DFT results

Calculations on a pair made of a Zn substitutional on Al and a vacant Al site in wurtzite AlN (total magnetic moment 2 μB for q = -2 and 1 μB for q = -3, metastable configuration at q = -3) with r²SCAN (remark: the pair isn't bound at some charges) yield a mass-weighted displacement ΔQ between the charge states (-2/-3) of 0.99 amu^½ Å and a largest displacement of an atom between the charge states (-2/-3) of 0.10 Å. With HISS, we obtain for a pair made of a F substitutional on O and a Li substitutional on Zn in monoclinic indium gallium zinc oxide (InGaZnO₄) (P2/m) (ordered-cation model, O site with local environment In×3, Zn×1, mean 2.12 Å, N↑ − N↓ equivalent to 2 μB at q = +2 and 1 μB at q = +1) a mass-weighted displacement ΔQ between the charge states (+2/+1) of 2.97 amu^½ Å and a largest displacement of an atom between the charge states (+2/+1) of 0.16 Å. With HISS, we obtain for a N substitutional on S in 2H-MoS₂ (P6₃/mmc) (total magnetic moment 1 μB for q = 0 and 0 μB for q = -1) a mass-weighted displacement ΔQ between the charge states (0/-1) of 0.62 amu^½ Å and a largest displacement of an atom between the charge states (0/-1) of 0.04 Å. Calculations on Ga on Zr's site in monoclinic ZrO2 (P21/c) (net spin 2 μB at charge +1 and 1 μB at charge 0, in a metastable form at charge +1) with r²SCAN (remark: the same atoms are lower as another defect; one charge would lose its carrier to a band) yield a mass-weighted displacement ΔQ between the charge states (+1/0) of 1.94 amu^½ Å and a largest displacement of an atom between the charge states (+1/0) of 0.14 Å. With HSE06, we obtain for a vacancy of Ga next to interstitial F in wurtzite GaN (P63mc) (net spin 0 μB at charge -2 and 1 μB at charge -3) (remark: one charge is never the lowest (negative U)) a mass-weighted displacement ΔQ between the charge states (-2/-3) of 6.42 amu^½ Å and a largest displacement of an atom between the charge states (-2/-3) of 1.25 Å. Calculations on a pair made of a Be substitutional on Ga and a vacant O site in monoclinic Ga₂O₃ (6 O around the Ga site (mean 2.00 Å) and 3 Ga around the O site (mean 1.87 Å), M = 1 μ_B for charge 0, 0 μ_B for charge -1, charge 0 in its metastable form) with DD-r²SCAN (remark: one charge is never the lowest (negative U)) yield a mass-weighted displacement ΔQ between the charge states (0/-1) of 3.28 amu^½ Å and a largest displacement of an atom between the charge states (0/-1) of 0.25 Å. Calculations on a Zn substitutional on Hf in hafnium zirconium oxide (HfZrO₄) (Pc) (total magnetic moment 0 μB for q = 0 and 1 μB for q = -1) with DD-r²SCAN (remark: one charge is never the lowest (negative U)) yield a mass-weighted displacement ΔQ between the charge states (0/-1) of 6.19 amu^½ Å and a largest displacement of an atom between the charge states (0/-1) of 1.04 Å. With HISS, we obtain for B on Si's site next to a vacancy of N in β-Si3N4 (P63/m) (on the N site with 3 Si neighbours at a mean 1.73 Å, net spin 0 μB at charge 0 and 1 μB at charge -1) (remark: one charge is never the lowest (negative U)) a mass-weighted displacement ΔQ between the charge states (0/-1) of 1.77 amu^½ Å and a largest displacement of an atom between the charge states (0/-1) of 0.23 Å. With HSE06, we obtain for a pair made of a P substitutional on Ge and a vacant Si site in zinc-blende SiGe (ordered alloy, total magnetic moment 1 μB for q = 0 and 2 μB for q = -1) (remark: the spin is unsure) a mass-weighted displacement ΔQ between the charge states (0/-1) of 4.02 amu^½ Å and a largest displacement of an atom between the charge states (0/-1) of 0.24 Å. Calculations on a pair made of a Sc substitutional on Si and a vacant C site in 4H-SiC (P6₃mc) (hk pair with h on the C sublattice and k on the Si sublattice, net magnetic moment 0 μB when the charge is +1 and 1 μB when it is 0) with DD-r²SCAN yield a mass-weighted displacement ΔQ between the charge states (+1/0) of 1.38 amu^½ Å and a largest displacement of an atom between the charge states (+1/0) of 0.12 Å. Calculations on a vacant Sc site in cubic Sc₂O₃ (6-coordinate Sc site, mean Sc–O bond length 2.12 Å, spin-only moments 1 μB (charge +2) and 0 μB (charge +1)) with HISS (remark: the same atoms are lower as another defect; the spin is unsure; may be a broken-symmetry spin state) yield a mass-weighted displacement ΔQ between the charge states (+2/+1) of 2.12 amu^½ Å and a largest displacement of an atom between the charge states (+2/+1) of 0.18 Å. With HSE06, we obtain for Al_Si near the SiO₂/Al₀.₂₅Ga₀.₇₅N polar-face interfaces (N-face (0001̄) Al₀.₂₅Ga₀.₇₅N/a-SiO₂ interface 2, site 1.9 Å into the SiO₂, bonded to 1 N + 3 O) (remark: one site in one model; includes a wider rearrangement of the stack; involves a charge at which the stack's own anions bond to each other; this method missed its lab check; includes rebonding) a mass-weighted displacement ΔQ between the charge states (+1/0) of 10.7 amu^½ Å.